First-principles data

When Ti5NiPd2Si8 [Pm] is calculated with DFT (PBEsol), the mixing enthalpy with respect to Pm Ti5Pd3Si8 and Pm Ti5Ni3Si8 is 10.47 meV per atom.